Simulation summary

Compound; Case; Method; Remark; ¹⁷O NMR quadrupolar coupling parameter C_Q [MHz]; Asymmetry parameter of the nuclear quadrupole interaction
amorphous mixed oxide of indium, gallium and zinc in the atomic proportions 1:4:1; "O atom (bonded to 2 In and 1 Ga; 2.65 Å from the defect) at an O vacancy (charge +2; the missing O was bonded to 1 In and 2 Ga; nearest metals In at 2.2 Å, Ga at 2.7 Å, Ga at 2.8 Å, In at 3.3 Å and Ga at 3.5 Å)"; r²SCAN; "such values missed their lab check; a learned potential made the glass"; 5.49; 0.32
amorphous mixed oxide of indium, gallium and zinc in the atomic proportions 2:1:1; "O atom (neighbours Ga at 1.82 Å (which has 4 O), In at 2.12 Å (6 O), Zn at 2.14 Å (5 O); 3.02 Å from the defect) at an O vacancy holding one H (charge +1; as H on metal; the missing O was bonded to 2 In and 1 Ga; nearest metals In at 2.1 Å, In at 2.1 Å, Ga at 2.8 Å, Zn at 3.7 Å and Ga at 3.9 Å)"; r²SCAN; "such values missed their lab check; a learned potential made the glass; includes a lasting rearrangement of the glass"; -4.51; 0.54